Calculated properties

[r2SCAN meta-GGA] V₄AuC₃ (#194), Ni_Au defect, 12.5% Ni doping: density of states N(E) averaged over approximately EF ± 0.4 eV = 0.572 states/eV per atom
[r2SCAN meta-GGA] MgV₂Ga₄ (#139), Ta_V defect, 1-in-8 replacement (remark: doubtful: the cells may be in different spin or electronic states, so their differences needn't come from the stated change): density of states N(E) averaged over approximately EF ± 0.4 eV = 0.264 states/eV per atom
[r2SCAN meta-GGA] ScMn₃Ni₈ (#156): density of states N(E) averaged over approximately EF ± 0.4 eV = 0.785 states/eV per atom, spin polarization near the Fermi level = -50.04 %, maximum atom-resolved spin moment = 4.017 μ_B
[BLYP] AgIn2 (Fm-3m) (remark: doubtful): density of states N(E) averaged over approximately EF ± 0.4 eV = 0.342 states/eV per atom